Calculated properties

compound  symmetry  system  theory  remark  result
CaLaAuGa  F4̄3m, cubic  -  HSE  -  bulk modulus B0 55 GPa
HfPtPd₂  P4/mmm, tetragonal  -  HSE  -  density of states within about 0.2 eV of the Fermi energy 0.095 states/eV per atom; modulus of rigidity (Hill average) 104.9 GPa; VRH-averaged elastic modulus E 269.9 GPa; elastic stiffness coefficient c11 329.5 GPa; elastic stiffness coefficient c12 162.7 GPa; elastic stiffness coefficient c13 148.6 GPa
ilmenite-type ZnTiO₃  R3̄, rhombohedral  +0.75% axial strain in the [0001] direction  r2SCAN+D3(BJ)-ATM  -  average volume per atom 10.3 A^3/atom
Be2Ge2BiSb3  C2  -  MACE-MPA-0 (machine-learned potential)  -  lowest ω_opt(Γ) (< 0 if imaginary) 56.07 1/cm
W₄S₅Se₃  P3m1, trigonal  -  GFN1-xTB (tight binding)  without LO-TO splitting  maximum zone-center phonon frequency (no LO-TO splitting) 444 1/cm
Sr₃S₂Te  P3̄m1, trigonal  -  HSE  -  computed minimum direct energy gap 2.921 eV
TiSiO₄  I4̄, tetragonal  -1% (001) biaxial strain  GGA-PBEsol  -  lowest ω_opt(Γ) (< 0 if imaginary) -30.21 1/cm
AsTe₂  C2/m, monoclinic  strained +3% in shear between [001] and [010]  PET-OMat-S (machine-learned potential)  -  E_strain 0.392 meV atom⁻¹; shear stress σs 0.145 GPa
AgCuAl₂  I4̄m2, tetragonal  -  DFT-LDA  -  computed bandgap energy 0.00 eV
CaMnSi₂O₆  R3̄, rhombohedral  -  PBEsol+U  -  largest atomic spin magnetic moment 4.642 μ_B
CoBiS  Pmn2₁, orthorhombic  +2.25% (010) biaxial strain  GGA-PBEsol  -  density of states within about 0.2 eV of the Fermi energy 0.460 states/eV per atom; E_strain 10.07 meV atom⁻¹; ⟨σ∥⟩ (tension positive) 3.990 GPa
Hg₂Ge₂P₃Sb  C2, monoclinic  same cell size and shape as Cd₂Ge₂P₃Sb  GGA-PBEsol  without LO-TO splitting  maximum zone-center phonon frequency (no LO-TO splitting) 359 1/cm